First-principles data

- La2AlSi [P21/m, no. 11], (010) facet, 12.2 Å slab: AM05 E_vac − EF 2.41 eV
- RbPS3 [Immm, no. 71], (110) facet, 16.1 Å slab: HSE06 mean nearest-neighbour distance 2.310 Å, separation of the film's two opposite outermost atomic planes 13.56 Å, minimum interatomic distance 1.969 Å
- Sc2Zr2N3 [C2/m, no. 12], (001) facet, 10.9 Å slab: HISS+SOC (remark: doubtful: it includes the strain energy of another functional's geometry) surface formation energy 2.15 J m⁻²
- HgGa4Sb4Te [R3m, no. 160], arsenic-on-antimony substitution (As_Sb) (site 3 of 4), site fraction 1/16: optPBE-vdW (remark: doubtful: it includes the strain energy of another functional's geometry) ΔE_sub -0.15 eV
- Ca2Pd2Cu [Immm, no. 71], (100) facet, 4.2 Å slab: HSE06 (remark: doubtful) density of states within about 0.2 eV of the Fermi energy 0.471 states/eV per atom
- InCl3 [C2/m]: HSE06+BSE electron–hole binding energy of the lowest direct excitonic state 1.310 eV, first bright exciton energy EX 3.908 eV, n at 589 nm including e–h interaction 1.921
- FeCo5, (010) film, about 10 Å thick: r2SCAN calculated Eg 0.00 eV
- Mg2CrCo3S8 [R-3m]: PBEsol+DMFT (remark: not the ground state) long-time d-shell moment in the paramagnet (maximum over sites) 3.085 Bohr magnetons, maximum instantaneous local moment of a d shell 3.305 Bohr magnetons